Calculated properties

cerium protactinium sulfide (CePaS₄) (space group I4₁/amd) was studied in r2SCAN, where its number of 3p electrons per sulfur atom in filled states equals 4.4 and its centroid of the occupied S 3p PDOS (E_VBM = 0) equals -3.43 eV.
Within r2SCAN, intermetallic La₃Ni₃Ga (space group Cmcm) is found to have a number of 4s electrons per gallium atom in filled states of 1.2, an EF-referenced center of mass of the occupied Ga 4s partial DOS of -6.70 eV, a number of 4p electrons per gallium atom in filled states of 2.3 and an EF-referenced center of mass of the occupied Ga 4p partial DOS of -2.30 eV.
Within r2SCAN, barium palladium tantalum oxide (Ba₄PdTaO₈) (space group Cmmm) is found to have a number of 5p electrons per barium atom in filled states of 5.9, a centroid of the occupied Ba 5p PDOS (E_VBM = 0) of -11.78 eV, a number of 4d electrons per palladium atom in filled states of 8.2, a centroid of the occupied Pd 4d PDOS (E_VBM = 0) of -3.28 eV, a number of 5d electrons per tantalum atom in filled states of 2.4 and a centroid of the occupied Ta 5d PDOS (E_VBM = 0) of -4.46 eV.
Within r2SCAN, copper silicide (Cu₃Si) (space group Fm3̄m) is found to have a number of 3d electrons per copper atom in filled states of 9.7, an EF-referenced center of mass of the occupied Cu 3d partial DOS of -3.84 eV, a number of 3p electrons per silicon atom in filled states of 3.6 and an EF-referenced center of mass of the occupied Si 3p partial DOS of -4.66 eV.
Within r2SCAN+rVV10, thallium strontium neptunium selenide (Tl₂SrNpSe₄) (space group P2/m) is found to have a number of 4p electrons per selenium atom in filled states of 4.7 and a centroid of the occupied Se 4p PDOS (E_VBM = 0) of -2.17 eV.
silver platinum scandium oxide (AgPtScO₄) (space group Imma) was studied in r2SCAN, where its number of 2p electrons per oxygen atom in filled states equals 4.9 and its centroid of the occupied O 2p PDOS (E_VBM = 0) equals -3.96 eV.
Within r2SCAN, thallium strontium magnesium fluoride (Tl₂SrMgF₆) (space group C2/m) is found to have a number of 6s electrons per thallium atom in filled states of 1.9, a centroid of the occupied Tl 6s PDOS (E_VBM = 0) of -2.01 eV, a number of 6p electrons per thallium atom in filled states of 0.4, a centroid of the occupied Tl 6p PDOS (E_VBM = 0) of -2.44 eV, a number of 2p electrons per fluorine atom in filled states of 5.7 and a centroid of the occupied F 2p PDOS (E_VBM = 0) of -2.10 eV.
Within r2SCAN, intermetallic ScCoIrGa (space group F4̄3m) is found to have a number of 4s electrons per gallium atom in filled states of 1.2, an EF-referenced center of mass of the occupied Ga 4s partial DOS of -7.31 eV, a number of 4p electrons per gallium atom in filled states of 2.5 and an EF-referenced center of mass of the occupied Ga 4p partial DOS of -3.48 eV.
Y3Au2Si4 (space group C2/m) was studied in r2SCAN, where its number of 4d electrons per yttrium atom in filled states equals 2.1, its EF-referenced center of mass of the occupied Y 4d partial DOS equals -2.63 eV, its number of 5d electrons per gold atom in filled states equals 9.5, its EF-referenced center of mass of the occupied Au 5d partial DOS equals -5.92 eV, its number of 3p electrons per silicon atom in filled states equals 3.1 and its EF-referenced center of mass of the occupied Si 3p partial DOS equals -3.55 eV.
barium silver phosphide (Ba₅AgP) (space group P2₁/m) was studied in r2SCAN, where its number of 5p electrons per barium atom in filled states equals 6.0, its EF-referenced center of mass of the occupied Ba 5p partial DOS equals -14.59 eV, its number of 4d electrons per silver atom in filled states equals 9.9, its EF-referenced center of mass of the occupied Ag 4d partial DOS equals -4.94 eV, its number of 3p electrons per phosphorus atom in filled states equals 5.0 and its EF-referenced center of mass of the occupied P 3p partial DOS equals -2.21 eV.
Within r2SCAN+rVV10, rubidium copper iodide (RbCu₂I₃) (space group Cmcm) is found to have a number of 4p electrons per rubidium atom in filled states of 6.0, a centroid of the occupied Rb 4p PDOS (E_VBM = 0) of -11.10 eV, a number of 3d electrons per copper atom in filled states of 9.9, a centroid of the occupied Cu 3d PDOS (E_VBM = 0) of -1.36 eV, a number of 5p electrons per iodine atom in filled states of 5.5 and a centroid of the occupied I 5p PDOS (E_VBM = 0) of -2.80 eV.
Within r2SCAN+rVV10, ZnN₂H₆Se₄ (space group P2₁) is found to have a number of 4p electrons per selenium atom in filled states of 4.2 and a centroid of the occupied Se 4p PDOS (E_VBM = 0) of -2.36 eV.
Within r2SCAN, vanadium carbide (V₂C) (space group Pnma) is found to have a number of 3d electrons per vanadium atom in filled states of 3.9, an EF-referenced center of mass of the occupied V 3d partial DOS of -2.22 eV, a number of 2p electrons per carbon atom in filled states of 3.3 and an EF-referenced center of mass of the occupied C 2p partial DOS of -4.39 eV.
Within r2SCAN, NbPr₃O₄Cl₆ (space group P6₃/m) is found to have a number of 5d electrons per praseodymium atom in filled states of 1.2, a centroid of the occupied Pr 5d PDOS (E_VBM = 0) of -2.26 eV, a number of 4d electrons per niobium atom in filled states of 2.5, a centroid of the occupied Nb 4d PDOS (E_VBM = 0) of -3.53 eV, a number of 2p electrons per oxygen atom in filled states of 4.8 and a centroid of the occupied O 2p PDOS (E_VBM = 0) of -2.10 eV.
Ba₄OF₆ (space group P6₃mc) was studied in r2SCAN, where its number of 5p electrons per barium atom in filled states equals 5.9, its centroid of the occupied Ba 5p PDOS (E_VBM = 0) equals -10.53 eV, its number of 2p electrons per oxygen atom in filled states equals 5.5, its centroid of the occupied O 2p PDOS (E_VBM = 0) equals -0.10 eV, its number of 2p electrons per fluorine atom in filled states equals 5.8 and its centroid of the occupied F 2p PDOS (E_VBM = 0) equals -3.08 eV.
intermetallic Hf₃V₈Sn (space group P3m1) was studied in r2SCAN, where its number of 5d electrons per hafnium atom in filled states equals 3.1, its EF-referenced center of mass of the occupied Hf 5d partial DOS equals -1.54 eV, its number of 3d electrons per vanadium atom in filled states equals 4.0, its EF-referenced center of mass of the occupied V 3d partial DOS equals -1.35 eV, its number of 5s electrons per tin atom in filled states equals 1.3 and its EF-referenced center of mass of the occupied Sn 5s partial DOS equals -8.48 eV.
YSi4B18C (space group C2/m) was studied in r2SCAN, where its number of 4d electrons per yttrium atom in filled states equals 1.8, its centroid of the occupied Y 4d PDOS (E_VBM = 0) equals -4.04 eV, its number of 3p electrons per silicon atom in filled states equals 2.6, its centroid of the occupied Si 3p PDOS (E_VBM = 0) equals -3.01 eV, its number of 2p electrons per boron atom in filled states equals 2.4 and its centroid of the occupied B 2p PDOS (E_VBM = 0) equals -4.78 eV.
cesium rubidium neptunium oxide (Cs₃Rb₂NpO₆) (space group C2/m) was studied in r2SCAN, where its number of 5f electrons per neptunium atom in filled states equals 3.5, its centroid of the occupied Np 5f PDOS (E_VBM = 0) equals -1.61 eV, its number of 2p electrons per oxygen atom in filled states equals 4.8 and its centroid of the occupied O 2p PDOS (E_VBM = 0) equals -1.44 eV.
PuHCl₅ (space group C2/c) was studied in r2SCAN+rVV10, where its number of 6d electrons per plutonium atom in filled states equals 2.1, its number of 5f electrons per plutonium atom in filled states equals 5.0, its centroid of the occupied Pu 5f PDOS (E_VBM = 0) equals -1.07 eV, its number of 1s electrons per hydrogen atom in filled states equals 0.5, its centroid of the occupied H 1s PDOS (E_VBM = 0) equals -5.73 eV and its number of 3p electrons per chlorine atom in filled states equals 5.2.
Within r2SCAN+U, lithium iron chromium oxide (Li₄FeCr₃O₈) (space group C2/m) is found to have a number of 3d electrons per iron atom in filled states of 5.7, a centroid of the occupied Fe 3d PDOS (E_VBM = 0) of -6.16 eV, a number of 3d electrons per chromium atom in filled states of 4.1, a centroid of the occupied Cr 3d PDOS (E_VBM = 0) of -2.28 eV, a number of 2p electrons per oxygen atom in filled states of 5.1 and a centroid of the occupied O 2p PDOS (E_VBM = 0) of -3.47 eV.
Sr4SbBr5 (space group Immm) was studied in r2SCAN+rVV10, where its number of 5s electrons per antimony atom in filled states equals 1.8, its centroid of the occupied Sb 5s PDOS (E_VBM = 0) equals -7.68 eV, its number of 5p electrons per antimony atom in filled states equals 5.1, its centroid of the occupied Sb 5p PDOS (E_VBM = 0) equals -0.68 eV, its number of 4p electrons per bromine atom in filled states equals 5.8 and its centroid of the occupied Br 4p PDOS (E_VBM = 0) equals -4.10 eV.
Within r2SCAN, intermetallic ScMgZn₁₀ (space group Pmmm) is found to have a number of 3d electrons per scandium atom in filled states of 2.3, an EF-referenced center of mass of the occupied Sc 3d partial DOS of -1.56 eV, a number of 3d electrons per zinc atom in filled states of 10 and an EF-referenced center of mass of the occupied Zn 3d partial DOS of -7.97 eV.
LaMnGa4 (space group Pmma) was studied in r2SCAN, where its number of 4s electrons per gallium atom in filled states equals 1.1, its EF-referenced center of mass of the occupied Ga 4s partial DOS equals -6.16 eV, its number of 4p electrons per gallium atom in filled states equals 2.0 and its EF-referenced center of mass of the occupied Ga 4p partial DOS equals -3.17 eV.
C₄H₄N₆O₄ (space group P2₁/c) was studied in r2SCAN+rVV10, where its number of 2p electrons per nitrogen atom in filled states equals 3.1 and its centroid of the occupied N 2p PDOS (E_VBM = 0) equals -5.30 eV.
Within r2SCAN, iron cobalt phosphide (FeCoP) (space group Pnma) is found to have a number of 3d electrons per iron atom in filled states of 6.8, an EF-referenced center of mass of the occupied Fe 3d partial DOS of -2.55 eV, a number of 3d electrons per cobalt atom in filled states of 8.0, an EF-referenced center of mass of the occupied Co 3d partial DOS of -2.45 eV, a number of 3p electrons per phosphorus atom in filled states of 3.7 and an EF-referenced center of mass of the occupied P 3p partial DOS of -5.89 eV.
Within r2SCAN, intermetallic Sr₆RhAg₂ (space group P2₁/c) is found to have a number of 4d electrons per rhodium atom in filled states of 9.2, an EF-referenced center of mass of the occupied Rh 4d partial DOS of -1.83 eV, a number of 4d electrons per silver atom in filled states of 9.9 and an EF-referenced center of mass of the occupied Ag 4d partial DOS of -4.92 eV.
lithium protactinium tin sulfide (LiPaSn₂S₅) (space group Cmc2₁) was studied in r2SCAN+rVV10, where its number of 3p electrons per sulfur atom in filled states equals 4.5 and its centroid of the occupied S 3p PDOS (E_VBM = 0) equals -2.95 eV.
Co3Pd2Ga8 (space group Cmmm) was studied in r2SCAN, where its number of 3d electrons per cobalt atom in filled states equals 8.0, its EF-referenced center of mass of the occupied Co 3d partial DOS equals -1.64 eV, its number of 4d electrons per palladium atom in filled states equals 9.2, its EF-referenced center of mass of the occupied Pd 4d partial DOS equals -4.01 eV, its number of 4s electrons per gallium atom in filled states equals 1.1 and its EF-referenced center of mass of the occupied Ga 4s partial DOS equals -7.04 eV.
Within r2SCAN, Na3MnAs2 (space group Ibam) is found to have a number of 3d electrons per manganese atom in filled states of 5.5, an EF-referenced center of mass of the occupied Mn 3d partial DOS of -3.26 eV, a number of 4s electrons per arsenic atom in filled states of 1.8, an EF-referenced center of mass of the occupied As 4s partial DOS of -10.32 eV, a number of 4p electrons per arsenic atom in filled states of 4.5 and an EF-referenced center of mass of the occupied As 4p partial DOS of -2.07 eV.
Zn4Te3Se (space group P-43m) was studied in r2SCAN+rVV10, where its number of 4p electrons per selenium atom in filled states equals 5.1 and its centroid of the occupied Se 4p PDOS (E_VBM = 0) equals -2.96 eV.
Within r2SCAN, calcium lanthanum rhodium germanide (CaLaRhGe₂) (space group C2/m) is found to have a number of 4s electrons per germanium atom in filled states of 1.4, an EF-referenced center of mass of the occupied Ge 4s partial DOS of -8.41 eV, a number of 4p electrons per germanium atom in filled states of 3.2 and an EF-referenced center of mass of the occupied Ge 4p partial DOS of -2.29 eV.
barium magnesium fluoride (BaMg₂F₇) (space group Cmmm) was studied in r2SCAN, where its number of 5p electrons per barium atom in filled states equals 6.0, its centroid of the occupied Ba 5p PDOS (E_VBM = 0) equals -8.55 eV, its number of 2p electrons per fluorine atom in filled states equals 5.7 and its centroid of the occupied F 2p PDOS (E_VBM = 0) equals -1.50 eV.